DFT results

rhombohedral MgHg₃SeTe₃ (No. 160) (-0.8% biaxial strain in the (0001) plane) was studied in r²SCAN, where its out-of-plane strain ε⊥ for the (0001) orientation equals 0.677 %.